HSE run on B2 Ca2 Mg1 O6 (space group C2/m) finished: calculated bandgap energy = 6.31 eV
GAM run on Fe2 Ge2 La1 (space group I4/mmm) finished: V/N = 17.1 Å3/atom
SevenNet-0 (machine-learned potential) run on Mg2CdZnTe4 (space group P-4m2) finished: V/N = 33.6 Å3/atom
r²SCAN run on Ni2 V3 (space group I4/mmm), uniaxial strain ε = +1% along [001] finished: DOS near EF (about ±0.2 eV) = 0.859 states/eV per atom, strain energy Es = 1.151 meV atom⁻¹, uniaxial stress (+ tensile, − compressive) = 3.083 GPa
GGA-PBEsol run on Al2 Ga1 In1 O6 (space group R-3), uniaxial strain ε = +0.5% along [0001] finished: V/N = 10.6 Å3/atom
r2SCAN+SOC run on diyttrium triselenide (space group C2/c) finished: V/N = 28.9 Å3/atom
HSE run on Cu1 Ir2 Zn1 (space group P4mm), uniaxial strain ε = +1.5% along [100] finished: lowest Γ-point phonon frequency excluding acoustic modes (imaginary reported as negative) = 112.1 cm⁻¹
HSE run on Hg1 S3 Sn1 Te2 Zn3 (space group Cm) finished: E_form = -0.50 eV/atom
HSE run on Al3 Au4 (space group I4/mmm), strained +3.6% in shear between [110] and [001] finished: DOS near EF (about ±0.2 eV) = 0.103 states/eV per atom, strain energy Es = 3.392 meV atom⁻¹, shear stress component = 1.907 GPa
r²SCAN run on ordered Hf₀.₅Ti₀.₅N (space group Pmma), constrained to the HfMoN₂ lattice finished: DOS near EF (about ±0.2 eV) = 0.423 states/eV per atom
PET-MAD-S 1.6+D3(BJ) (machine-learned potential) run on FrCsKLaI6 (space group F-43m) finished: V/N = 53.2 Å3/atom
SevenNet-l3i5+D3(BJ) (machine-learned potential) run on diarsenic triselenide (space group P-3m1), +2.4% (0001) biaxial strain (remark: without LO-TO splitting) finished: highest phonon wavenumber at q = 0 (without LO–TO splitting) = 253 cm⁻¹
HSE run on At2 Ba1 H2 O2 Zn1 (space group Cm) finished: lowest Γ-point phonon frequency excluding acoustic modes (imaginary reported as negative) = -145.1 cm⁻¹
HSE run on Mn1 Sn1 Sr1 (space group P4/nmm) (remark: not the ground state) finished: DOS near EF (about ±0.4 eV) = 0.269 states/eV per atom, electron spin polarization in an energy window around EF = -33.44 %, largest local magnetic moment (spin contribution) = 4.640 μ_B
r²SCAN run on Cd1 Mg2 O4 Zn1 (space group P3m1) finished: electron band mass = 0.29 m_0
r²SCAN run on Ru7Al (space group Fmm2) finished: intrinsic resistivity at 300 K = 35.5 micro-ohm cm
r²SCAN run on Ir2 Nb1 (space group Cmcm) finished: E_form = -0.50 eV/atom
rVV10 run on YHBrI (space group P63mc), -1% uniaxial strain along [0001] finished: strain energy Es = 0.280 meV atom⁻¹, uniaxial stress (+ tensile, − compressive) = -0.372 GPa
DFT-LDA run on MgSb2 (space group Pna21) finished: electron band mass = 0.47 m_0
r2SCAN+D3(BJ) run on Cs1 H4 K3 O4 (space group P1) finished: calculated bandgap energy = 4.27 eV
HSE run on Ag4 Sc1 Y1 (space group Cmmm) finished: calculated bandgap energy = 0.00 eV
SevenNet-l3i5 (machine-learned potential) run on Al1 Ga1 N1 P1 (space group P3m1), under uniaxial strain of -2.25% in the [11-20] direction, other dimensions fixed finished: lowest Γ-point phonon frequency excluding acoustic modes (imaginary reported as negative) = 59.14 cm⁻¹
GGA-PBEsol run on ordered W₀.₅Mo₀.₅Si (space group P2₁/m) finished: ΘD (elastic) = 505.9 K
GGA-PBEsol run on Al3 As2 Sb1 (space group I-4m2) (remark: doubtful) finished: electron band mass = 0.33 m_0
PET-MAD-S 1.6 (machine-learned potential) run on In1 Pd3 (space group R-3m) finished: V/N = 16.0 Å3/atom
HSE run on ordered NbGa₀.₅Al₁.₅ (space group R-3m) (remark: without LO-TO splitting) finished: highest phonon wavenumber at q = 0 (without LO–TO splitting) = 539 cm⁻¹
HSE run on Al1 As3 In3 N1 (space group R3m) finished: E_form = -0.23 eV/atom
PET-MAD-S 1.6 (machine-learned potential) run on B2 Hf2 In1 (space group Cmmm) (remark: doubtful: it relaxed to a cell whose proportions differ from the given one's by over 8%) finished: VRH shear modulus G = 57.60 GPa, aggregate Young's modulus Y (VRH) = 148.2 GPa, polycrystalline Poisson's ratio ν (Hill average) = 0.286, polycrystalline longitudinal sound velocity = 4.226 km/s, aggregate shear-wave velocity VS = 2.312 km/s, ΘD (elastic) = 309.8 K
GGA-PBEsol run on Nb2CoIr3 (space group C2/m) finished: V/N = 14.8 Å3/atom
GGA-PBEsol run on K2 Li1 Nb1 O4 (space group I-4) finished: lowest Γ-point phonon frequency excluding acoustic modes (imaginary reported as negative) = 79.87 cm⁻¹, mean electronic dielectric constant ε∞ = 2.935, zero-frequency electronic refractive index (directional average) = 1.713, Δn (ne − no) = -0.016
GGA-PBEsol run on As1 Ba1 N4 P1 (space group Cc) finished: incompressibility = 102 GPa
DFT-LDA run on Br2 Cs1 F2 Rb1 (space group I4mm), under 3 GPa pressure finished: calculated bandgap energy = 2.17 eV